{"compound": "H-covered Si(001)-2×1", "system": "reaction Ge2H6(g) + H* → GeH3* + GeH4(g) (exchange with a surface group; the molecule's Ge atom gives one of its own H atoms to the leaving group, and takes the surface's) at a surface Ge atom next to Si, cell cross-section 2.36 nm² parallel to the surface", "method": "r2SCAN+rVV10", "length of the new Ge-Ge bond in the product [Å]": 2.41, "length of the new Ge-H bond in the product [Å]": 1.53}